Compound; System; Method; Remark; Result
interstitial B at the (101)[010] symmetric tilt grain boundary in θ-CuAl2; one solute atom per 0.92 nm²; r2SCAN; "not checked against measurements; a lower structure of the clean boundary exists"; "ΔW_sep per solute atom (Rice-Wang), as-cleaved solute site, negative for embrittlement 0.06 eV; change in work of separation per area, solute retained at the site exposed by cleavage 0.01 J m-2; E_seg^FS of an interstitial solute from bulk CuAl2, solute kept at its as-cleaved position (negative = bound) -0.33 eV"
Sn at the Σ17 (530)/[001] STGB of body-centered cubic Mo; one segregated atom for every 0.87 nm² of boundary; PBEsol; only its sign in r2SCAN was checked against measurements; solute-induced change in the work of separation per solute atom in the Rice-Wang model, lowest-energy site on either fracture surface (negative = embrittling) -2.06 eV